Calculated properties

compound; symmetry; system; functional; result
Pt2PdSi; #63; -; RPBE; "RPBE adsorption energy of H -0.32 eV; *OH adsorption energy ΔE from RPBE -0.42 eV"
MnP-type PdGe; Pnma; (011) surface; RPBE; "RPBE adsorption energy of H 0.03 eV; *OH adsorption energy ΔE from RPBE -0.14 eV; RPBE adsorption energy of H relative to that of OH 0.18 eV"
Pd20Te7; R-3; -; RPBE; "RPBE adsorption energy of H -0.41 eV; *OOH adsorption energy ΔE from RPBE 3.912 eV; RPBE adsorption energy of H relative to that of OOH -4.32 eV"
DyMgAg(11-21); #189; -; RPBE; "RPBE adsorption energy of H -0.756 eV; *CO adsorption energy ΔE from RPBE -1.45 eV; RPBE adsorption energy of H relative to that of CO 0.69 eV"